First-principles data

DFT (PBEsol) run on orthorhombic InSc₂YN₄ (Pmmm) (remark: without LO-TO splitting) finished: top zone-centre optical mode = 606 1/cm
hybrid DFT (HSE06) run on rhombohedral Lu₆TeO₁₂ (R-3) (remark: without LO-TO splitting) finished: top zone-centre optical mode = 733 1/cm